formula & system & functional & remark & result \\
\hline
RuHF₄(ads) on Ru(0001) & - & rev-vdW-DF2 & this method missed its lab check & formation energy referenced to solid Ru and gas-phase HF and H₂ -0.26 eV \\
low-density amorphous InGaZnO₄ (5.53 g/cm³) with an O vacancy & mean over 4 sites with 1 In + 1 Ga + 1 Zn around the O site, Fermi level at the conduction band minimum, against ½O2 & DFT-HSE06 & a learned potential made the glass; not checked against measurements; some of its traps are shallow in r2SCAN, and may ionise in a larger cell & formation energy in charge state 0 3.54 eV \\
CCC adsorbed on Al₃Sc(111) exposing both Al and Sc atoms & - & RPBE//rev-vdW-DF2 & the same calculation in rev-vdW-DF2 missed its lab check & formation energy referenced to gas-phase CH₄ and H₂ 5.90 eV \\
substitutional N on the O site in amorphous In-Ga-O (In:Ga = 2:1) & Fermi level at the conduction band edge, reference states ½N₂ and ½O₂, oxygen site with original nearest neighbors Ga (1.90 Å) and In (2.14, 2.20, 2.43 Å) & DD-PBE0 & a learned potential made the glass; not checked against measurements, and a related check on crystals missed; one site in one model & formation energy in charge state +1 5.76 eV; formation energy in charge state -1 3.91 eV \\
CHCHCHC on O-precovered Rh(111) (6.0 O/nm²) & cell cross-section 1.01 nm^2 & rev-vdW-DF2 & this method missed its lab check on clean surfaces & formation energy referenced to gas-phase CH₄ and H₂ 4.67 eV; ΔΔE_ads vs. clean surface (positive = weaker binding) 0.97 eV \\
CH₃NHCH₂(ads) on W(110) & - & r2SCAN+rVV10//rev-vdW-DF2 & the same calculation in rev-vdW-DF2 missed its lab check & energy of formation from CH₄(g), NH₃(g) and H₂(g) 0.50 eV \\
near-interface C_Si defect in SiO₂/4H-SiC(11̄00) & 1.1 Å into the 4H-SiC from interface 1, at a site bonded to 3 C + 1 O, Fermi level at the VBM of 4H-SiC, against graphite and Si & HISS & one site in one model; includes a wider rearrangement of the stack; its rebonding leaves an atom further out short of a bond; not checked against measurements & defect formation energy in charge state +2 4.57 eV \\
single F-for-O substitution in an amorphous oxide with cation composition In:Ga:Zn = 1:2:1 & O site originally coordinated by Ga (1.83 Å), In (2.06 Å) and Zn (2.19 Å), EF at the CBM, referenced to ½F₂ and ½O₂ & DD-PBE0 & a learned potential made the glass; not checked against measurements; one site in one model; may include the glass's own relaxation & formation energy in charge state +1 -0.80 eV \\
single F-for-O substitution in an amorphous oxide with cation composition In:Ga:Zn = 2:1:2 & O site with d(O–Ga) = 1.90 Å and d(O–In) = 2.04, 2.11 Å in the defect-free cell, εF at CBM, μ = ½E(F₂) and ½E(O₂) & HSE06 (relaxed in HSE06) & a learned potential made the glass; not checked against measurements; one site in one model & formation energy in charge state +1 -1.21 eV; formation energy in charge state -1 0.25 eV \\
Ir(hfac) adsorbed on Ir(111) & hfac: hexafluoroacetylacetonate & optB88-vdW//rev-vdW-DF2 & the same calculation in rev-vdW-DF2 missed its lab check & formation energy (reference states: Ir(s), H₂O(g), CH₄(g), HF(g), H₂(g)) 9.50 eV \\
Ti(CH3)(NH3)Cp2 adsorbed on N/Ti-terminated TiN(100) & - & optB88-vdW//rev-vdW-DF2 & the same calculation in rev-vdW-DF2 missed its lab check & E_f (vs. Ti(s), CH₄(g), NH₃(g), H₂(g)) 9.29 eV \\
BO adsorbed on the (100) facet of RuAl with Al as the terminating layer & - & RPBE//rev-vdW-DF2 & the same calculation in rev-vdW-DF2 missed its lab check & energy of formation from BH₃(g), H₂O(g) and H₂(g) -1.45 eV \\
CH₂NH₂(ads) on Mo(111) & - & rev-vdW-DF2 & this method missed its lab check & energy of formation from CH₄(g), NH₃(g) and H₂(g) 0.05 eV \\
SiI₂N(CH₃)₂ adsorbed on the (110) facet of Mo₃Si with Si as the terminating layer & - & RPBE//rev-vdW-DF2 & the same calculation in rev-vdW-DF2 missed its lab check; some starts fell apart, so it may be short-lived & formation energy against CH₄(g), NH₃(g), SiH₄(g), HI(g) and H₂(g) -0.18 eV \\
Mo(NH)(CO)4 adsorbed on Mo/N-terminated β-Mo2N(001) & - & r2SCAN+rVV10//rev-vdW-DF2 & the same calculation in rev-vdW-DF2 missed its lab check; some starts fell apart, so it may be short-lived & formation energy (reference states: Mo(s), CH₄(g), H₂O(g), NH₃(g), H₂(g)) 4.84 eV \\
Al(dmap)Cl adsorbed on Al-terminated θ-CuAl2(001) & dmap: 1-dimethylamino-2-propoxide & r2SCAN+rVV10//rev-vdW-DF2 & the same calculation in rev-vdW-DF2 missed its lab check & formation energy (against Al(s), CH4(g), H2O(g), NH3(g), HCl(g) and H2(g)) 0.74 eV \\
CH3C(CH3)NC(CH3)(O)O adsorbed on Cu(111) & - & optB88-vdW//rev-vdW-DF2 & the same calculation in rev-vdW-DF2 missed its lab check & E_f (vs. CH₄(g), NH₃(g), H₂O(g), H₂(g)) 5.26 eV \\
Ti(CH3CH(CH2)CH3)CpCl2 adsorbed on Al-terminated γ-TiAl(110) & - & optB88-vdW//rev-vdW-DF2 & the same calculation in rev-vdW-DF2 missed its lab check & E_f (vs. Ti(s), CH₄(g), HCl(g), H₂(g)) 3.39 eV \\
O vacancy near the interface of amorphous HfO₂ on monolayer WSe₂ & in a-HfO₂, 3.5 Å from interface 2, site bonded to 4 Hf, EF at the monolayer WSe₂ VBM, referenced to molecular O₂ & HISS & one site in one model; not converged with the cell's size; not checked against measurements & defect formation energy in charge state +1 4.52 eV \\
CH₂NC adsorbed on NiSi(111) exposing both Ni and Si atoms & - & optB88-vdW//rev-vdW-DF2 & the same calculation in rev-vdW-DF2 missed its lab check & energy of formation from CH₄(g), NH₃(g) and H₂(g) 2.64 eV \\
CoCp(CO) adsorbed on Si-terminated CoSi2(111) & - & rev-vdW-DF2 & this method missed its lab check & E_f (vs. Co(s), CH₄(g), H₂O(g), H₂(g)) 6.21 eV \\
COH* on Si-terminated TiSi₂(021) (C49 phase, cell with a < c < b) & - & optB88-vdW//rev-vdW-DF2 & the same calculation in rev-vdW-DF2 missed its lab check & energy of formation from CH₄(g), H₂O(g) and H₂(g) 1.88 eV \\
interstitial fluorine in amorphous indium gallium oxide (In:Ga = 1:2) & fluoride site at q = -1, bond lengths F–Ga 1.92 Å and F–In 2.14 Å, EF at the CBM, referenced to ½F₂ & HISS & a learned potential made the glass; not checked against measurements; one site in one model & formation energy in charge state -1 -4.06 eV \\
Ru(cyclo[CH2CHCHCHCHCH]) adsorbed on Ru/Si-terminated CsCl-type RuSi(110) & - & rev-vdW-DF2 & this method missed its lab check & formation energy referenced to solid Ru and gas-phase CH₄ and H₂ 6.16 eV \\
molecular O₂ trapped interstitially in an amorphous In/Ga/Zn oxide, In:Ga:Zn = 4:2:3 & EF = E_CBM, with respect to O₂(g), site bordering a void, geometry at charge 0: spin-triplet O₂, both O atoms without metal bonds & DFT-r2SCAN & a learned potential made the glass; not checked against measurements, and a related check on crystals missed; without dispersion; one site in one model & formation energy in charge state 0 0.42 eV; formation energy in charge state -1 -0.35 eV; formation energy in charge state -2 -0.67 eV \\
CH₂CH adsorbate on the Si termination of hexagonal MoSi₂(101̄1) & - & optB88-vdW//rev-vdW-DF2 & the same calculation in rev-vdW-DF2 missed its lab check & formation energy referenced to gas-phase CH₄ and H₂ 1.49 eV \\
CH₂C(CH₂)NC(CH₃)NCCH₂ adsorbed on Ni-terminated δ-Ni₂Si(100) (axes b < a < c) & - & rev-vdW-DF2 & this method missed its lab check & energy of formation from CH₄(g), NH₃(g) and H₂(g) 7.45 eV \\